First-principles data

C4H2BrIN2 (space group Pnma) was studied in r2SCAN+rVV10, where its formation energy equals 0.17 eV/atom.

F2N2O4Xe (space group P-1) was studied in r2SCAN+rVV10, where its formation energy equals -0.39 eV/atom.

Au4RuSc5 (space group P4/mmm) was studied in r2SCAN, where its formation energy equals -0.83 eV/atom.

Within r2SCAN, ordered PdSn0.5Si0.5 (space group P2_1/m) is found to have a formation energy of -0.48 eV/atom.

Within r2SCAN, MoSnTi2 (space group P4/mmm) is found to have a formation energy of -0.31 eV/atom.

BrCl2Na3 (space group P-3m1) was studied in r2SCAN, where its formation energy equals -2.00 eV/atom.

Within r2SCAN, CsF6KSi (space group P312) is found to have a formation energy of -3.36 eV/atom.

BSnTi3 (space group Pm-3m) was studied in r2SCAN, where its formation energy equals -0.53 eV/atom.

Within r2SCAN, Ge13Rh4Yb3 (space group Pm-3n) is found to have a formation energy of -0.48 eV/atom.

Within r2SCAN+U, MgMnGe2O6 (space group C2/c) is found to have a formation energy of -2.22 eV/atom.

Within r2SCAN, CeNbO5Tl (space group C2/c) is found to have a formation energy of -2.75 eV/atom.

Na6O6Se (space group R-3) was studied in r2SCAN, where its formation energy equals -1.42 eV/atom.

CdLu3N (space group Pm-3m) was studied in r2SCAN, where its formation energy equals -1.00 eV/atom.

As4Rb4Sr2Ti (space group Cc) was studied in r2SCAN+rVV10, where its formation energy equals -0.93 eV/atom.

Ca2Pt2Ga3Sn (space group Cm) was studied in r2SCAN, where its formation energy equals -0.84 eV/atom.

O10PaTh4 (space group I4/m) was studied in r2SCAN, where its formation energy equals -4.11 eV/atom.

B4MoTa (space group Immm) was studied in r2SCAN, where its formation energy equals -0.49 eV/atom.

Within r2SCAN, As2IrLaPd (space group P4/nmm) is found to have a formation energy of -1.02 eV/atom.

TaW2 (space group Fmmm) was studied in r2SCAN, where its formation energy equals -0.07 eV/atom.

RhPdAuSn (space group Pmmm) was studied in r2SCAN, where its formation energy equals -0.30 eV/atom.

F8Na2NpSr (space group I-4m2) was studied in r2SCAN+U, where its formation energy equals -3.75 eV/atom.

Within r2SCAN, BaGaSr2 (space group Cmcm) is found to have a formation energy of -0.24 eV/atom.

Fr2RbInI6 (space group Fm-3m) was studied in r2SCAN+rVV10, where its formation energy equals -1.26 eV/atom.

Within r2SCAN+rVV10, LiBa2LaTe4 (space group P2/m) is found to have a formation energy of -1.80 eV/atom.

Within r2SCAN, BiCo2Sc8 (space group C2/m) is found to have a formation energy of -0.20 eV/atom.

Within r2SCAN+U, F6InMoSr (space group P-31c) is found to have a formation energy of -2.99 eV/atom.

Within r2SCAN, Y6InSi2 (space group Immm) is found to have a formation energy of -0.62 eV/atom.

Ga2LaMg6 (space group P4/mmm) was studied in r2SCAN, where its formation energy equals -0.29 eV/atom.

ordered Ta0.8Nb0.2Mn (space group P4/mmm) was studied in r2SCAN, where its formation energy equals -0.10 eV/atom.

Within r2SCAN, Ge2NiTb3 (space group Pnma) is found to have a formation energy of -0.89 eV/atom.

SrIr2Zn9 (space group I41/amd) was studied in r2SCAN, where its formation energy equals -0.30 eV/atom.

Within r2SCAN, Fe3Rh2 (space group P4/mmm) is found to have a formation energy of -0.21 eV/atom.